Calculated properties

r2SCAN ΔSCF on r2SCAN+rVV10 geometries predicts that a surface O atom (bonded to 2 Si; 2.9 Å below the surface's top heavy atom; one of 8 alike) of SiO₂(101) (α-cristobalite, 4.9 Cl nm⁻²) (remark: its lab check passed, but had no case like this) has an O 1s CEBE (vs. vacuum, calibrated to one measured line) of 538.46 eV.